Computed values

* Sc$_{5}$HfGa$_{6}$ (space group Immm, No. 71): r2SCAN meta-GGA interband part of Im ε(ω) at a photon energy of 3 eV 16, interband part of Im ε(ω) at a photon energy of 5 eV 7.3